{"compound": "OH-terminated α-cristobalite SiO2(101) with 4.9 OH nm⁻² as single silanols", "system": "reaction O-Si(SiCl3)Cl2* + iPrOH → O-Si(SiCl3)Cl(OiPr)* + HCl (co-reactant's ligand exchange; following O-H* + Si2Cl6 → O-Si(SiCl3)Cl2* + HCl; the grafted Si is bonded to one O of the surface; SiCl3 = trichlorosilyl), 1.63 nm² supercell", "method": "transition-state theory on rev-vdW-DF2//r2SCAN+rVV10", "remark": "r2SCAN+rVV10 missed its lab check on barriers; a higher saddle may lie on the way", "log10(kf/s⁻¹) at 300 °C starting from the adsorbed pre-reaction complex": 6.7, "log10(kf/s⁻¹) at 400 °C starting from the adsorbed pre-reaction complex": 7.4}